Computed values

With r²SCAN, we obtain for monoclinic K₂CaP₂O₇ (space group P2₁/c) a distance between the nearest phosphorus and oxygen atoms of 1.51 Å, a distance between the nearest calcium and oxygen atoms of 2.30 Å and a distance between the nearest potassium and oxygen atoms of 2.77 Å. Calculations on monoclinic calcium manganese zirconium oxide Ca₂MnZrO₆ (space group P2₁/c) with r2SCAN+U yield a distance between the nearest manganese and oxygen atoms of 1.91 Å, a distance between the nearest zirconium and oxygen atoms of 2.07 Å and a distance between the nearest calcium and oxygen atoms of 2.35 Å. With r2SCAN+rVV10, we obtain for triclinic potassium mercury gold bromide KHg₂AuBr₈ (space group P1̄) a distance between the nearest gold and bromine atoms of 2.45 Å, a distance between the nearest mercury and bromine atoms of 2.45 Å and a distance between the nearest potassium and bromine atoms of 3.12 Å. With r2SCAN+U, we obtain for rhombohedral nickel palladium titanium oxide Ni₂PdTiO₆ (space group R3) a distance between the nearest titanium and oxygen atoms of 1.89 Å, a distance between the nearest nickel and oxygen atoms of 1.99 Å and a distance between the nearest palladium and oxygen atoms of 1.99 Å. Calculations on orthorhombic Ag-Au-Al compound Ag₂Au₅Al (space group Pbam) with r²SCAN yield a distance between the nearest gold and aluminum atoms of 2.63 Å and a distance between the nearest silver and gold atoms of 2.83 Å. Calculations on vacancy-ordered double perovskite Cs₂PdI₆ with r2SCAN+rVV10 yield a distance between the nearest palladium and iodine atoms of 2.71 Å and a distance between the nearest cesium and iodine atoms of 3.99 Å. Calculations on cubic barium chromium tantalum sulfide Ba₂CrTaS₆ (space group Fm3̄m) with r²SCAN yield a distance between the nearest chromium and sulfur atoms of 2.40 Å, a distance between the nearest tantalum and sulfur atoms of 2.43 Å and a distance between the nearest barium and sulfur atoms of 3.41 Å. With r²SCAN, we obtain for orthorhombic Y-Ni-Sn compound YNi₆Sn₆ (space group Immm) a distance between the nearest nickel and tin atoms of 2.62 Å and a distance between the nearest yttrium and tin atoms of 2.88 Å.